ZnInGaO4 (space group R3m), La on Zn's site, ordered model, charge +1, no free-carrier scattering, averaged over directions
functional: PBEsol (partly with r2SCAN force constants) + T-matrix and Boltzmann transport
remark: the same calculation in r2SCAN missed its lab check on dopants that give free carriers; the defect's scattering is probably a little low; the real, disordered material conducts heat much less well
threshold defect concentration (lowering the lattice thermal conductivity at 300 K by 10%): 7.6e+18 cm⁻³
threshold defect concentration (lowering the lattice thermal conductivity at 300 K by 50%): 2e+20 cm⁻³

near-interfacial V_O in Si0.75Ge0.25(001)/SiO2/HfO2 (Si0.75Ge0.25 pseudomorphic to Si), 1.2 Å into the amorphous SiO2 from interface 1, the upper (001) face of Si0.75Ge0.25 against SiO2, total charge +1, reaction: among the atoms of Si-H-Si, a step that breaks Si-H and forms O-H
functional: r2SCAN
remark: one path at one site in one model; a more direct path may be much lower; not checked against measurements
forward barrier: 2.73 eV

anatase TiO2 co-doped with 2 Ta on Ti and 2 N on O sites per 8 formula units, lowest arrangement found, stress-free, space group P2221
functional: r2SCAN+rVV10
remark: not checked against measurements
mean bond length of Ti: 1.956 Å
shortest bond of Ti: 1.912 Å
effective coordination number of Ti: 5.9
largest displacement of Ti from its ideal site: 0.12 Å
mean bond length of Ta: 1.996 Å
shortest bond of Ta: 1.943 Å

SiF4 adsorbed on bare Ir(111), coverage 0.98 per nm², intact
functional: r2SCAN+rVV10
remark: this method missed its lab check
adsorption energy (negative if bound): -0.35 eV

bare Co(0001), reaction MoO2Br2 → MoO2Br* + Br*, 0.84 nm² cell
functional: r2SCAN+rVV10
Mo-Br distance at the transition state (a bond that the reaction breaks): 3.02 Å
lower bound on the transition state's imaginary frequency: 37 cm-1
zero-point correction to the transition-state energy (relative to the separated reactants): -0.01 eV

MeSO3H adsorbed on bare Cu(111), coverage 1.14 per nm², intact
functional: r2SCAN+rVV10 in VASP
remark: this method missed its lab check
adsorption energy (negative if bound): -0.72 eV

amorphous HfO2 surface with OH at an areal density of 6.7 nm⁻², surface Hf atom (bonded to 7 O; 2.5 Å below the adsorbate-free surface's top heavy atom) beside intact adsorbed ZrCp(NMe2)3, coverage 0.84 per nm²
functional: r2SCAN ΔSCF on r2SCAN+rVV10 geometries
remark: its lab check passed, but had no case like this; one small patch, and a learned potential made the glass; its calibration, in a metal, may not carry over; a bond of the surface opens; less sure for a transition metal in a compound
core-level Hf 4f7/2 binding energy (from the vacuum level of the adsorbate-free surface, calibrated to one measured line): 21.12 eV

the reaction CH2C(O)CC(CH)O* + O* → CH2C(O)CC(C)O* + OH* on Mo(110)
functional: harmonic transition-state theory on RPBE//rev-vdW-DF2
log10 of the forward rate constant in s⁻¹ (200 °C, per site at unit coverages): -1.5
log10 of the forward rate constant in s⁻¹ (300 °C, per site at unit coverages): 1.0
log10 of the forward rate constant in s⁻¹ (400 °C, per site at unit coverages): 2.7
log10 of the backward rate constant in s⁻¹ (300 °C, per site at unit coverages): 7.9

Ru(0001) (clean surface), reaction BuCHCH2 → C6H11* + H* (by C-H scission; BuCHCH2 = 1-hexene), 1.01 nm² cell, gas at 10 Pa
functional: transition-state theory on optB88-vdW//r2SCAN+rVV10
remark: r2SCAN+rVV10 missed its lab check on sticking probabilities
Arrhenius activation energy of the reaction from the adsorbed state (250 °C): 0.22 eV
log10 of the rate constant of the reaction from the adsorbed state in s⁻¹ (250 °C): 11.2
log10 of the reverse rate constant in s⁻¹ (250 °C): 7.2
log10 of the reaction probability per collision (250 °C): 0.0

MgSiO3 in the amorphous state, reaction Si-O + HF → Si-F + H-O of one molecule with one Si-O bond, at one 1.61 Å bond picked as typical, with the attacked Si bonded to 4 O, and the leaving O to 2 Si and 1 Mg at angles of 126° and 130° to the bond
functional: rev-vdW-DF2 on r2SCAN+rVV10 geometries
remark: not checked against measurements; a learned potential made the glass; other bonds change too; the search is unsure in glasses with a metal
energy of the molecule beside the bond before it reacts (relative to the free gas and the empty glass): -0.04 eV

dried amorphous SiO2, with strained, exposed Si and 1.4 free OH per nm², reaction Si2H6 → SiH2(SiH3)* + H* (opening one of the surface's Si-O bonds), 1.45 nm² cell
functional: HSE06-D3(BJ)//r2SCAN+rVV10
remark: not checked against measurements; one patch of a glass that a learned potential made; the slab has a lower form
reaction energy (from the separated reactants to the adsorbed products): -1.85 eV

trimethyl(pyrrolidino)silane adsorbed on β-Si3N4(0001) with 6.0 NH2 and 6.0 NH per nm², coverage 0.67 per nm², intact
functional: r2SCAN+rVV10
net Bader charge on the adsorbate: 0.01 e
vacuum level shift on adsorption: -0.03 eV

GaAs (gallium(III) arsenide), gallium vacancy defect, charge -1, spin 1, about C3v symmetry, nucleus: As with 3 Ga at 2.44 to 2.46 Å, with the most spin, mean of 3 alike
functional: r2SCAN on HSE06 geometries
remark: probably depends on the cell's size; rough, as it's sensitive to the k-mesh
quadrupole coupling eQVzz/h of ⁷⁵As: 35.9 MHz

InAs (F-43m) with Se on 6.25% of the As sites (1.1×10²¹ cm⁻³), periodic array of neutral dopants, at the undoped r2SCAN+rVV10 lattice, no spin-orbit coupling
functional: TASK on r2SCAN geometries
remark: not checked against measurements; the sampled k-points may miss some valleys
Fermi level above the conduction band edge (undoped host with as many electrons in jellium): 1.399 eV

AlN (aluminum nitride), carbon in an interstitial position, charge +4, C3v symmetry
functional: r2SCAN
mean distance from C to 3 N neighbours (for the defect's C): 1.382 Å
net spin moment: 0 μB

O/TiN(111) (1 ML in bulk-continuation N sites, 1/3 of the O present as OH), N atom (in C2H8N, which has no bond to the surface; bonded to 2 H and 2 C; donating 2 H bonds to O) of reacted HNMe2 (turned into C2H8N (with H from the slab, with no bond to the surface)), coverage 1.08 per nm²
functional: RPBE ΔSCF on r2SCAN+rVV10 geometries
remark: its lab check passed, but had no case like this; an idealized termination; other products may be lower; the hole is probably overscreened in this small cell; a charge-transfer final state, so the main line may lie higher
core-level N 1s binding energy (from the Fermi level, calibrated to one measured line): 402.56 eV
core-level N 1s binding-energy shift (relative to the substrate's own line): 5.34 eV

H adlayer on the mixed Al/Ir-terminated IrAl(110) surface, 1.02 nm² cell
functional: optB88-vdW//rev-vdW-DF2
remark: not checked against measurements
mean formation energy per adsorbate (1.0 per nm², against H2(g)): -0.58 eV
mean formation energy per adsorbate (3.9 per nm², against H2(g)): -0.63 eV
mean formation energy per adsorbate (5.9 per nm², against H2(g)): -0.61 eV
mean formation energy per adsorbate (7.8 per nm², against H2(g)): -0.59 eV
mean formation energy per adsorbate (11.7 per nm², against H2(g)): -0.55 eV
mean formation energy per adsorbate (13.7 per nm², against H2(g)): -0.52 eV

Ta in place of Al at the 180° domain wall on (21-30) in wurtzite AlN, an IDB* with a kink every 2½ cells, whose step moves those kinks, charge +2, one defect per 82 Å² of wall
functional: LDA on r2SCAN+rVV10 geometries
remark: not checked against measurements
barrier for the same area of wall without the defect: 0.976 eV

N migration (outward) at TaSi2(10-12) (Si termination), 1.0 N atoms/nm², from its most stable site 2.15 to 4.3 Å deep to that up to 2.15 Å deep
functional: BEEF-vdW on rescaled rev-vdW-DF2 geometries
remark: not checked against measurements; the saddle leads to a state with a displaced host atom
overall barrier (without zero-point energy): 0.42 eV

amorphous indium gallium zinc oxide with an atomic ratio of In:Ga:Zn = 3:1:2, O atom (bonded to 2 In and 1 Zn; to 3 In and 1 Zn without the defect; 2.74 Å from the defect) at interstitial H (charge +1; as a hydroxyl; nearest metals Zn at 2.5 Å, Ga at 2.5 Å, In at 2.6 Å, In at 2.8 Å and In at 2.9 Å)
functional: HSE06 on r2SCAN geometries
remark: such values missed their lab check; a learned potential made the glass
quadrupole coupling C_Q of ¹⁷O: 5.75 MHz

Mo(CO)6 adsorbed on a free monolayer of WSe2, coverage 0.66 per nm², intact
functional: HSE06-D3//r2SCAN+rVV10
remark: not checked against measurements
adsorption energy (negative if bound): -0.63 eV

zinc-blende Si0.5Ge0.5, diffusion of interstitial hafnium, an ordered alloy, path: the lowest for long-range travel, charge 0
functional: r2SCAN
remark: a change of spin could lower the barrier; not checked against measurements
migration barrier at a hydrostatic volume change of -1.5%: 1.978 eV
migration barrier at a hydrostatic volume change of +1.5%: 1.774 eV
migration barrier at -2% biaxial strain in the (001) plane in the most favourable orientation: 1.972 eV
migration barrier at +2% biaxial strain in the (001) plane in the most favourable orientation: 1.666 eV
migration barrier at -1% strain under uniaxial stress along [110] in the most favourable orientation: 1.865 eV
migration barrier at +1% strain under uniaxial stress along [110] in the most favourable orientation: 1.777 eV

free-standing 2H-WS2 monolayer with Na at the W site
functional: r2SCAN+rVV10
remark: a lower bound, as the guest's own compounds aren't counted; not checked against measurements
formation energy when neutral (W-rich, with Na from bcc Na): 5.03 eV
formation energy when neutral (S-rich, with Na from bcc Na): 2.48 eV

N dangling bond (backed by two Si) near the interface of Si3N4 on the polar faces of GaN, 3.4 Å into the amorphous Si3N4 from interface 2, the N face, (000-1), of GaN against Si3N4
functional: HISS
remark: one site in one model; the same calculation in HSE06 missed its lab check
transition level above valence band of GaN (0/-1): 2.09 eV

NH3-assisted hydrolysis of the In–As bond in the InAs cluster model In(OH)2(H2O)-AsH2 in aqueous solution, 3 further explicit waters, etchant at 1 mol/L, a path on which the metal first binds the new group
functional: ωB97M-V/SMD//B3LYP-D4
remark: this method missed its lab check; includes the metal's uptake of water; the metal may hold too few waters
electronic energy of the reactant complex relative to the separated reactants: -83.7 kJ/mol
electronic energy of the first transition state relative to the separated reactants (In-N forms): -58.6 kJ/mol
electronic energy of the first intermediate relative to the separated reactants (with the bond whole and a new group other than water on the metal): -99.2 kJ/mol
electronic energy of the second transition state relative to the separated reactants (3 H transfers): 33.2 kJ/mol
electronic energy of the second intermediate relative to the separated reactants (with the bond whole and a new group other than water on the metal): -40.1 kJ/mol
electronic energy of the third transition state relative to the separated reactants (In-N breaks): 2.4 kJ/mol

hexagonal IrAl3 (space group P6_3/mmc), (0001) top surface, current along [11-20], single crystal with fully diffuse surfaces
functional: r2SCAN + a Boltzmann size-effect model
remark: not checked against measurements; its bulk resistivity comes from a calculation that missed its lab check; the lattice has imaginary phonons at 295 K in one or more functionals
thin-film resistivity at 295 K (5 nm thick): 69.0 μΩ cm
thin-film resistivity at 295 K (10 nm thick): 47.2 μΩ cm
thin-film resistivity at 295 K (20 nm thick): 35.1 μΩ cm

the gas-phase reaction Al(Me-amd)(CH3)2 → Al(CH3)3 + CH3NCNCH3, Me-amd: N,N'-dimethylacetamidinate
functional: rev-vdW-DF2//PBE0-D3(BJ)
remark: not checked against measurements
reaction enthalpy at 298 K: 250.3 kJ/mol

dissociative attachment process e + RuHF → H⁻ + RuF in the gas phase
functional: r2SCAN-D4//ωB97X-D3(BJ)
remark: not checked against measurements; a ground state's spin is unsure
thermochemical threshold energy at 0 K: 2.18 eV

TiO2 in the anatase structure with Ti-site substitution of 6 Zr per 8 f.u., one quasi-random cell, stress-free
functional: r2SCAN+rVV10
remark: this method missed its lab check; these methods wrongly put other TiO2 phases below rutile
energy relative to the rutile phase: 3.8 meV per formula unit

otherwise H-covered Si(001)-2×1, reaction CH3* + H* → CH4(g) (recombinative desorption) at neighbouring atoms of two dimers in one row (Si-CH3 and Si-H), 2.36 nm² cell
functional: ωB97M-V//r2SCAN+rVV10
remark: r2SCAN+rVV10 missed its lab check on barriers; a state with two lone dangling bonds may have a lower, spin-polarized form
activation barrier: 3.44 eV
reverse barrier (from the adsorbed products): 1.08 eV

gas-phase reaction Hf(CH3)2Cp2 + cyclo[OSiH2OSiH2OSiH2] → Hf(OSiH2OSiH2OSiH2CH3)(CH3)Cp2, second reactant: a molecular model of a siloxane ring of three Si; surface modeled: silica
functional: transition-state theory with Eckart tunneling on ωB97M-V//ωB97X-D3(BJ)
remark: not checked against measurements
log10 of the reaction probability per collision (100 °C, high-pressure limit): -18.2
log10 of the reaction probability per collision (200 °C, high-pressure limit): -16.0
log10 of the reaction probability per collision (300 °C, high-pressure limit): -14.6
log10 of the reaction probability per collision (400 °C, high-pressure limit): -13.5

the aqueous cleavage of the Si-O bond of Si(OH)F2-OSiH3 (a cluster model of SiO2) by F⁻, 3 further explicit waters, etchant at 1 mol/L, an alternative to the lowest path found, associative path
functional: LC-ωPBE-D3(BJ)/SMD//B3LYP-D4
remark: this method missed its lab check; rough, as a constrained structure stands in for a saddle
Gibbs energy barrier at 25 °C (largest rise from the reactants or any minimum reached first): 67.3 kJ/mol